DFT results

| crystal | space group | case | functional | remark | result |
|---|---|---|---|---|---|
| Ta₂NbMo₃ | P4/mmm, #123 | neutral Mo on the Ta site, 24-atom cell | r2SCAN | - | density of states within about 0.4 eV of the Fermi level 0.665 states/eV per atom |
| Ba₄CaTe₅ | R-3m, #166 | (11-20)-oriented surface, 4.8 Å film | HSE06 | - | surface energy 0.43 J/m² |
| rutile VO2 | P42/mnm | (101) surface, 11.9 Å film | LDA | doubtful: it includes the strain energy of another functional's geometry | surface energy 1.34 J/m² |
| Ba₂NiP | R3m, #160 | La substituting for Ba (site 2 of 2), 1 in 14 | r2SCAN+SOC | - | density of states within about 0.4 eV of the Fermi level 0.613 states/eV per atom |
| cubic CaSiO3 perovskite | Pm-3m | Sb substituting for Ca, 1 in 8 | SevenNet-l3i5 (machine-learned potential) | doubtful: the cell's symmetry or starting geometry may have kept it from a lower structure | substitution energy 6.75 eV |
| MoCo3Al2 | P4/mmm | (101) surface, 5.2 Å film | r2SCAN | - | density of states within about 0.2 eV of the Fermi level 0.654 states/eV per atom |
| U₄Sb₄Bi₃As | I-42m, #121 | - | PET-OMat-S (machine-learned potential) | - | transverse speed of sound in a polycrystal 1.718 km/s; elastic Debye temperature 189.3 K |
| Ta2CrCo | P4/mmm | - | r2SCAN | - | volume 14.3 Å³ per atom |